{"compound": "trigonal GaLiSSe", "space_group": "P3m1, #156", "method": "PBEsol+D3(BJ)", "calculated band gap Eg [eV]": 0.79}
{"compound": "monoclinic Si₂GeO₆", "space_group": "C2, #5", "method": "mBJ", "calculated band gap Eg [eV]": 7.26}
{"compound": "cubic Zn₃MgSe₄", "space_group": "P4̄3m, #215", "method": "PW91", "calculated band gap Eg [eV]": 1.39}
{"compound": "beta-trisilicon tetranitride(0001) surface", "system": "7.3 Å film", "method": "GGA-PBE", "calculated band gap Eg [eV]": 1.83, "expt.": "bulk Si3N4 (amorphous): band gap 5.0 eV (approximate value)"}